DFT (r2SCAN) gives orthorhombic Nb₆Mo₅Rh (Immm) a CIELAB lightness of 83, a redness (a*) of 3, a b* of 5 and a chroma (C*_ab) of 6.
DFT (r2SCAN) predicts that ZrNbGe2Sb2 (P4mm) has a CIELAB lightness of 77, a redness (a*) of -1, a b* of -3 and a chroma (C*_ab) of 3.
DFT (r2SCAN) predicts that monoclinic Ag₈Zn₄Ga (C2/m) has a CIELAB lightness of 90, a redness (a*) of 0.00, a b* of 3 and a chroma (C*_ab) of 3.
DFT (r2SCAN) predicts that monoclinic Sc₂MgSn₃ (C2/c) has a CIELAB lightness of 82, a redness (a*) of 0.00, a b* of -1 and a chroma (C*_ab) of 1.
DFT (r2SCAN) predicts that ScAgIn (P-62m) has a CIELAB lightness of 77, a redness (a*) of 1, a b* of 7 and a chroma (C*_ab) of 7.
DFT (r2SCAN) gives tetragonal MgNiIr₂B (P4/mmm) a CIELAB lightness of 76, a redness (a*) of 1, a b* of -1 and a chroma (C*_ab) of 2.
DFT (r2SCAN) predicts that monoclinic Sr₂Tc₂Ge₂N (C2/m) has a CIELAB lightness of 73, a redness (a*) of 1, a b* of 3 and a chroma (C*_ab) of 3.
DFT (r2SCAN) gives rhombohedral Sr₂Mg₁₅Zn₂ (R-3m) a CIELAB lightness of 92, a redness (a*) of 0.00, a b* of 0.00 and a chroma (C*_ab) of 0.00.
DFT (r2SCAN) gives monoclinic ScPd₂Au₂ (C2/m) a CIELAB lightness of 77, a redness (a*) of -4, a b* of 3 and a chroma (C*_ab) of 5.
DFT (r2SCAN) gives monoclinic ScPt₂Si₃ (C2/m) a CIELAB lightness of 75, a redness (a*) of 1, a b* of 0.00 and a chroma (C*_ab) of 1.
DFT (r2SCAN) gives tetragonal Ti₂Ta₂Pt (I4/mmm) a CIELAB lightness of 82, a redness (a*) of 1, a b* of 7 and a chroma (C*_ab) of 8.
DFT (r2SCAN) predicts that Ca2CuIn3 (Pmm2) has a CIELAB lightness of 80, a redness (a*) of 3, a b* of 6 and a chroma (C*_ab) of 7.
DFT (r2SCAN) predicts that ScAg7 (Fm-3m) has a CIELAB lightness of 85, a redness (a*) of 0.00, a b* of -6 and a chroma (C*_ab) of 6.
DFT (r2SCAN) predicts that tetragonal Ca₅Rh₂Sn (I4/mcm) has a CIELAB lightness of 76, a redness (a*) of 1, a b* of 1 and a chroma (C*_ab) of 1.
DFT (r2SCAN) predicts that Rh6GaAl5 (Cmmm) has a CIELAB lightness of 72, a redness (a*) of 2, a b* of 1 and a chroma (C*_ab) of 2.
DFT (r2SCAN) predicts that monoclinic Y₃PtSi₃ (C2/m) has a CIELAB lightness of 71, a redness (a*) of 0.00, a b* of -1 and a chroma (C*_ab) of 1.
DFT (r2SCAN) predicts that monoclinic La₃Ni₄Si₂ (C2/m) has a CIELAB lightness of 77, a redness (a*) of 1, a b* of 1 and a chroma (C*_ab) of 1.
r2SCAN+rVV10 gives monoclinic RaLaBr₄ (C2/c) a CIELAB lightness of 45, a redness (a*) of 8, a b* of 9 and a chroma (C*_ab) of 12.
DFT (r2SCAN) gives monoclinic AuIn₂ (C2/m) a CIELAB lightness of 89, a redness (a*) of -1, a b* of -2 and a chroma (C*_ab) of 2.
DFT (r2SCAN) predicts that tetragonal RhPd₄In₅ (P4/mmm) has a CIELAB lightness of 70, a redness (a*) of 9, a b* of 1 and a chroma (C*_ab) of 9.
DFT (r2SCAN) gives Ru3P2 (P-3m1) a CIELAB lightness of 74, a redness (a*) of -2, a b* of -1 and a chroma (C*_ab) of 2.
DFT (r2SCAN) gives tetragonal BaCu₂ (I4₁/amd) a CIELAB lightness of 80, a redness (a*) of 2, a b* of 12 and a chroma (C*_ab) of 12.
DFT (r2SCAN) predicts that tetragonal Mg₂Ag₂Sn (P4/mbm) has a CIELAB lightness of 92, a redness (a*) of 1, a b* of 2 and a chroma (C*_ab) of 2.
DFT (r2SCAN) gives Pt8InAl2 (C2/m) a CIELAB lightness of 82, a redness (a*) of 0.00, a b* of 4 and a chroma (C*_ab) of 4.
DFT (r2SCAN) gives monoclinic La₈Zn₂Ga (C2/m) a CIELAB lightness of 86, a redness (a*) of -1, a b* of 2 and a chroma (C*_ab) of 2.
DFT (r2SCAN) predicts that orthorhombic YAg₃Al₂ (Cmmm) has a CIELAB lightness of 73, a redness (a*) of 4, a b* of -3 and a chroma (C*_ab) of 5.
DFT (r2SCAN) predicts that monoclinic Ba₂CuAu₆Bi (C2/m) has a CIELAB lightness of 80, a redness (a*) of 0.00, a b* of 6 and a chroma (C*_ab) of 6.
DFT (r2SCAN) predicts that monoclinic Y₃Cu₄Zn₂ (C2/m) has a CIELAB lightness of 89, a redness (a*) of -5, a b* of 25 and a chroma (C*_ab) of 25.
DFT (r2SCAN) gives monoclinic BiSc₆Se₃S₂ (C2/m) a CIELAB lightness of 62, a redness (a*) of 5, a b* of 1 and a chroma (C*_ab) of 5.
DFT (r2SCAN) predicts that Na2Au3TlAs2 (R-3m) has a CIELAB lightness of 73, a redness (a*) of 7, a b* of -3 and a chroma (C*_ab) of 7.
DFT (r2SCAN) predicts that tetragonal Cu₁₂Zn₃Ga (P4/mmm) has a CIELAB lightness of 87, a redness (a*) of 5, a b* of 16 and a chroma (C*_ab) of 17.
DFT (r2SCAN) gives monoclinic W₂Ni₅Pt₅ (C2/m) a CIELAB lightness of 85, a redness (a*) of -1, a b* of 1 and a chroma (C*_ab) of 1.